First-principles data

We ran r2SCAN on MgZn3O4 in Pmn21 and found that its magnetization M is 0.00 μB per atom. We ran r2SCAN on CsPrMgCd₂S₅ in #156 and found that its volume per atom is 27.3 Å³/atom. When a Sc₂TcCo(210) slab in #225 is calculated with r²SCAN+rVV10, the specific surface energy is 1.86 J m⁻². When FePdP₆ in #12 is calculated with r2SCAN, the mass per unit volume is 4.68 g/cm³, the energy above the convex hull of competing phases is 24 meV/atom, the energy of cohesion is 4.02 eV atom⁻¹ and the density of states at the Fermi level is 0.04 per eV per atom. We ran r2SCAN on CaPbZr₂O₆ in #26 and found that its formation energy from the elements is -3.14 eV atom⁻¹. We ran r2SCAN on Sc₇B₁₀S₂ in #162 and found that its formation energy from the elements is -1.04 eV atom⁻¹. We ran r2SCAN on AgVO3 in R3c and found that its formation energy from the elements is -1.76 eV atom⁻¹. We ran a learned potential, harmonic, on a structure that the potential relaxed and DFT didn't on HfTa₂W₂B₁₂ in #166 and found that its MLIP-predicted lowest ω_opt(Γ) (< 0 if imaginary) is 150 cm-1, its maximum phonon frequency at Γ from a machine-learned interatomic potential (no NAC) is 916 cm-1, its MLIP-predicted frequency of the softest cell-doubling mode (negative for an unstable mode) is 99 cm-1, its most negative phonon frequency (MLIP, 0 if no imaginary modes) is 0 cm-1, its highest phonon frequency from a machine-learned interatomic potential is 926 cm-1 and its ⟨ω_ph⟩ (ML potential) is 507 cm-1. We ran r2SCAN on RbHg₂AlTe₄ in #152 and found that its formation energy from the elements is -0.58 eV atom⁻¹. We ran Boltzmann equation in the hybrid HSE06, with Ba's mass set to 87.6 on barium aluminum tantalate in #225 (temperature: 300, mass of: Ba, mass: 87.6) and found that its direction-averaged lattice thermal conductivity κ_lat at room temperature from the HSE06 phonon BTE with one element's atomic mass altered is 7.47 W/(m·K), its lattice thermal conductivity along the most conductive direction at room temperature from the Boltzmann transport equation (HSE06, atomic mass of one element changed) is 7.47 W/(m·K), its lattice thermal conductivity along the least conductive direction at room temperature (BTE, HSE06, atomic mass of one element changed) is 7.47 W/(m·K), its κ_L,max/κ_L,min at room temperature (HSE06 phonon BTE, mass of one element altered) is 1.00, its isotopically pure κ_lat at room temperature (orientational average, phonon BTE, HSE06, mass substitution on one element) is 7.49 W/(m·K) and its mean frequency-normalised phonon broadening at room temperature from HSE06 Boltzmann transport with one element's atomic mass artificially changed is 1.94 %. When Be12SiB6 in Pmm2 is calculated with r2SCAN, the formation energy from the elements is 0.03 eV atom⁻¹. When PdCu₃Zn₂ in #123 is calculated with r2SCAN, the magnetization M is 0.00 μB per atom. We ran r²SCAN, of the electrons alone, at long wavelengths on Sc₄Ti₃O₁₂ in #160 and found that its n_max − n_min is 0.007 and its refractive index is 2.173. When Ca2Ge in Fm-3m (temperature: 300) is calculated with Boltzmann equation in r²SCAN, the directionally averaged lattice contribution to the thermal conductivity at room temperature (DFT, r2SCAN) is 6.5 W/(m·K), the r2SCAN BTE phonon thermal conductivity κ_ph in the direction of poorest heat conduction at room temperature is 6.50 W/(m·K), the κ_L anisotropy (max/min) at room temperature from the r²SCAN phonon BTE is 1.00, the average relative linewidth ⟨Γ/ω⟩ at room temperature from the r2SCAN phonon Boltzmann equation is 1.61 % and the proportion of κ_L due to wave-like phonon tunnelling at room temperature (Boltzmann equation, r2SCAN) is 3.73 %. We ran phonons at Γ and the response to a field (r²SCAN+rVV10) on Sr₃LaBi₃ in #5 and found that its zero-frequency dielectric constant ε(0) given to AMSET is 23.9 and its polar phonon effective energy ħω_eff is 15 meV. We ran r²SCAN, from the optical spectrum on ScHfN₂ in #166 (wavelength: 633, thickness: 10) and found that its free-carrier plasma frequency ω_p is 6.77 eV. When Mg₅Zn₂Se₇ in #156 is calculated with r²SCAN+rVV10, the formation energy from the elements is -1.22 eV atom⁻¹. When CaHf₃S₆ in #12 is calculated with r²SCAN+rVV10, from the Fermi surface, the directionally averaged Drude plasma energy is 3.75 eV. When Ca₃Pd₂O₆ in #15 is calculated with r2SCAN, the mass per unit volume is 5.14 g/cm³, the energy above the convex hull of competing phases is 40 meV/atom and the energy of cohesion is 4.90 eV atom⁻¹. We ran r²SCAN+rVV10 on Ba₂SrLaZr₂Ti₂N₈ in #99 and found that its formation energy from the elements is -1.59 eV atom⁻¹. When a Pt₂TiO₄(103) slab in #141 is calculated with r²SCAN+U, the specific surface energy is 0.95 J m⁻². When RhAsSe in Pmn21 is calculated with r²SCAN+rVV10, the calculated electronic band gap is 0.00 eV. We ran r2SCAN on a Cu₂InBS₄(112) slab in #82 (remark: may be polar) and found that its specific surface energy is 0.59 J m⁻². We ran Ziman's formula (on r²SCAN's electron-phonon coupling, with PBEsol's spin-orbit correction) on Mg4Ta3Au5 in P4/mmm (spin-orbit: if heavy) and found that its phonon-limited TCR at room temperature (r2SCAN, including any SOC correction) is 0.345 % per K.